Q: What does optB86b-vdW give for the (010) surface of ordered In$_{0.25}$Ga$_{0.75}$N (Cm) (4.9 Å thick film) (remark: doubtful: it includes the strain energy of another functional's geometry)?
A: The γ$_{surf}$ is 1.84 J/m².

Q: What does r2SCAN+rVV10 give for the (110) surface of D03 CoFe$_{3}$ (8.0 Å thick film) (remark: doubtful: it includes the strain energy of another functional's geometry)?
A: The γ$_{surf}$ is 2.87 J/m².

Q: What does DFT-PBE give for the (001) surface of NiB (Cmcm) (10.4 Å film) (remark: doubtful: it includes the strain energy of another functional's geometry)?
A: The γ$_{surf}$ is 2.44 J/m².

Task: estimate the DFT-PBE result for the (100) surface of PbSiO$_{4}$ (Pmn2$_{1}$) (6.0 Å thick film) (remark: doubtful: it includes the strain energy of another functional's geometry).
Answer: γ$_{surf}$ -0.08 J/m²

Task: estimate the DFT (r2SCAN) result for the (110) surface of sinoite (disilicon dinitride oxide) (4.7 Å thick film).
Answer: γ$_{surf}$ 1.99 J/m²

Task: estimate the MACE-MPA-0 (machine-learned potential) result for the (110) surface of thortveitite-type magnesium diarsenate (C2/m) (15.5 Å thick film).
Answer: γ$_{surf}$ 0.47 J/m²

Task: estimate the MACE-MPA-0 (machine-learned potential) result for the (11-20) surface of GaInPSb (R3m) (8.6 Å thick film).
Answer: γ$_{surf}$ 0.26 J/m²

Q: What does r2SCAN+rVV10 give for the (11-20) surface of TaPbSe2 (P-6m2) (8.5 Å film) (remark: doubtful: it includes the strain energy of another functional's geometry)?
A: The γ$_{surf}$ is 1.08 J/m².